Calculated properties

tetragonal LaRhSiN [P4/nmm], (100) facet, 5.9-Å-thick slab by SevenNet-l3i5 (machine-learned potential) → γ$_{surf}$ 1.17 J m-2
rhombohedral CaZrO$_{3}$ [R-3] by GGA-PBEsol (remark: doubtful) → hole effective mass m$_{h}$* harmonically averaged over directions 2.421 m0